compound & space group & functional & result \\
\hline
Mg$_2$Ge$_3$O$_8$ & C2/m, monoclinic & HSE06 & calculated min. direct gap 5.66 eV; calculated band gap with SOC 5.37 eV; mass density 4.88 g/cm^3; formation energy ΔE$_{cp}$ relative to the most competing phases 31 meV per atom \\
BiGaSe (bismuth gallium selenide) & Pnma, orthorhombic & HSE06 & calculated min. direct gap 1.13 eV; calculated band gap with SOC 0.44 eV \\
KGa(SO4)2 & C2/m & HSE06 & calculated min. direct gap 6.88 eV \\
Sr$_6$Sn$_2$O (strontium tin oxide) & P2$_1$/c, monoclinic & HSE06 & calculated min. direct gap 0.63 eV \\